First-principles data

Q: What does r2SCAN meta-GGA give for SbTe$_3$ (R-3m) (element: Te)?
A: The average screening-induced shift of the tellurium 3d5/2 level is 0.20 eV.

Q: What does DD-r2SCANH with spin-orbit coupling give for MoNbCsO$_6$ (Ima2)?
A: The calculated E$_{gap}$ is 4.55 eV.

Task: estimate the r2SCAN+rVV10 result for KSbP$_2$Se$_6$ (P2$_1$).
Answer: ε$_s$ 11.9

Task: estimate the r2SCAN meta-GGA result for double perovskite OsBa$_2$LiO$_6$.
Answer: lowest principal plasma energy 1.14 eV, solar absorptance of a flat surface 75 % and luminous transmittance in daylight (200 nm film) 11 %

Q: What does r2SCAN+rVV10 give for ReRhAs$_2$Te$_2$ (P2$_1$)?
A: The heat of formation is -0.35 eV atom⁻¹.

Task: estimate the r2SCAN meta-GGA result for Cu$_4$Zr$_3$Ge$_2$ (P-62m).
Answer: volume 15.8 Å3/atom

Q: What does HSE06 hybrid DFT give for Au$_2$S (Pn-3m)?
A: The calculated minimum direct band gap is 2.81 eV.

Task: estimate the r2SCAN+rVV10 result for ZnBa$_2$O$_2$Br$_2$ (C2/m).
Answer: total magnetic moment per atom 0.00 μ_B/atom

Task: estimate the a calculation of effective masses (r2SCAN on HSE06's structure, without spin-orbit coupling) result for CaTl$_2$O$_2$ (R-3m).
Answer: m$_h$* along the lightest direction 0.71 m_0, hole effective mass in the heaviest direction 1.13 m_0, splitting between the top two valence bands at the VBM 1.01 eV, minimum energy separation to the next conduction band for states near the CBM 0.33 eV and minimum VB1–VB2 splitting over states near the VBM 0.57 eV

Task: estimate the r2SCAN meta-GGA result for Ca2(NO3)(OH)3 (P-62m).
Answer: calculated E$_{gap}$ 3.38 eV

Task: estimate the r2SCAN meta-GGA result for AlHfSc (P6$_3$/mmc).
Answer: E$_{compound}$ − E$_{competing}$ phases 62 meV atom⁻¹ and DOS at E$_F$ 1.13 per eV per atom

Q: What does r2SCAN meta-GGA give for Sr4Re7O28Cl (P2) (remark: without LO-TO splitting)?
A: The top zone-centre optical mode is 1030 cm^-1.

Task: estimate the r2SCAN+rVV10 result for La$_2$P (R-3m).
Answer: heat of formation -1.13 eV atom⁻¹

Q: What does r2SCAN, from the Fermi surface give for CuMnAs$_2$ (P-3m1)?
A: The average unscreened plasma frequency is 4.80 eV.

Task: estimate the r2SCAN meta-GGA result for Be$_2$Tc (Fd-3m).
Answer: logarithmic moment ω$_{log}$ of the Eliashberg spectral function at the r2SCAN level 28.0 meV, defect-free London length λ$_L$ with the r2SCAN functional 40 nm, coherence length ξ of the defect-free superconductor calculated with the r2SCAN functional 294 nm, r2SCAN superconducting gap anisotropy on the Fermi surface 26 % and r2SCAN product λ⟨ω²⟩ of EPC constant and mean square phonon frequency 600 meV²

Task: estimate the r2SCAN+rVV10 result for mixed-valence perovskite CsAuBr3.
Answer: calculated density 5.69 g/cm³, E$_{compound}$ − E$_{competing}$ phases -48 meV atom⁻¹ and E$_{coh}$ per atom 2.83 eV atom⁻¹

Task: estimate the optB86b-vdW result for BiBr$_2$F (Immm).
Answer: total magnetic moment per atom 0.00 μ_B/atom

Task: estimate the r2SCAN+rVV10 result for SnZn$_3$K$_2$As$_4$ (Cm).
Answer: heat of formation -0.45 eV atom⁻¹

Task: estimate the r2SCAN meta-GGA result for Ba2Mg2WSb2O12 (P312).
Answer: calculated E$_{gap}$ 3.19 eV

Task: estimate the DD-r2SCANH with spin-orbit coupling result for Ca$_6$SiN$_2$Se (Cmmm).
Answer: difference between the lowest direct and fundamental band gaps (E$_{dir}$ − E$_g$) in DD-r2SCANH 0.00 eV

Q: What does r2SCAN meta-GGA give for Na$_2$IrHF$_6$ (C2/m)?
A: The calculated E$_{gap}$ is 2.15 eV.

Task: estimate the r2SCAN+rVV10 result for Rb$_2$H$_2$TeSe (C2/m).
Answer: total magnetic moment per atom 0.00 μ_B/atom

Q: What does r2SCAN, static, by perturbation theory give for TeO$_2$ (Fdd2)?
A: The static powder d$_{eff}$ is 4.01 pm/V and the maximum static SHG coefficient for parallel polarizations is 6.25 pm/V.

Q: What does r2SCAN meta-GGA give for Ni$_4$ZrP$_2$ (P4$_2$/mnm)?
A: The root-mean-square Fermi speed ⟨v_F²⟩^(1/2) is 2.45 10⁵ m/s.

Q: What does r2SCAN meta-GGA give for YCa$_2$As$_2$ (R-3m)?
A: The line resistivity at 8 nm linewidth and 300 K (square cross-section, r2SCAN) is 77.8 micro-ohm cm and the electron–phonon resistivity ρ$_e$-ph at 300 K times mass density is 172.8 μΩ cm g/cm³.

Q: What does r2SCAN+rVV10 give for PtRhSI5 (P-1)?
A: The total magnetic moment per atom is 0.00 μ_B/atom.

Q: What does r2SCAN+rVV10 give for AlKSiTe$_4$ (I222)?
A: The heat of formation is -0.59 eV atom⁻¹.

Task: estimate the DFT (PBEsol) result for ZnSrGeS$_4$ (I-4).
Answer: maximum longitudinal piezoelectric stress coefficient e 0.20 C/m², max. longitudinal piezoelectric d coefficient 4.3 pC/N, max. g$_{33}$ over all orientations 47.6 mV m/N, maximum shear piezoelectric coefficient over all crystal orientations 11.4 pC/N, hydrostatic piezoelectric charge coefficient 0.0 pC/N and maximum thickness-extensional electromechanical coupling coefficient k_t² 0.7 %

Q: What does Boltzmann equation in PET-OMat (on a structure that the potential relaxed and DFT didn't) give for Y$_2$CeO$_4$Cl$_2$ (I4/mmm) (temperature: 300)?
A: The phonon mean-free-path at a normalised accumulated thermal conductivity of 0.5 at 300 K (Peierls–Boltzmann equation, ML interatomic potential) is 5.2 nm.

Q: What does r2SCAN meta-GGA give for Au$_2$CaBa (Pmmn)?
A: The total magnetic moment per atom is 0.00 μ_B/atom.

Q: What does Boltzmann equation in PET-MAD (on a structure that the potential relaxed and DFT didn't) give for TiRb$_2$O$_3$ (Cmcm) (temperature: 300)?
A: The phonon mean-free-path at a normalised accumulated thermal conductivity of 0.5 at 300 K (Peierls–Boltzmann equation, ML interatomic potential) is 4.2 nm.

Task: estimate the r2SCAN meta-GGA result for Al$_3$GaAu$_2$ (R3m).
Answer: volume 18.2 Å3/atom